Simulation summary

SiH₃SiH₂(ads) on Cl-precovered Rh(211) with an Cl areal density of 5.6 × 10^14 cm⁻², surface cell area 1.07 nm²; optB88-vdW//rev-vdW-DF2 (remark: the same calculation in rev-vdW-DF2 missed its lab check on clean surfaces; a bond is so stretched that an adsorbate may be little more than its pieces; an adsorbed state may be short-lived); formation energy (against SiH4(g) and H2(g)) -1.60 eV; change in adsorption energy from the clean surface (positive if weaker) 0.87 eV
an As vacancy near the interface of Al2O3 on As-terminated In0.5Ga0.5As(001), 9.7 Å into the In0.5Ga0.5As from interface 1, the upper As-terminated (001) face of In0.5Ga0.5As against Al2O3, at a site bonded to 2 Ga + 2 In, Fermi level at the VBM of In0.5Ga0.5As, against grey As; r²SCAN (remark: one site in one model; not converged with the cell's size; not checked against measurements); formation energy (charge -1) 3.22 eV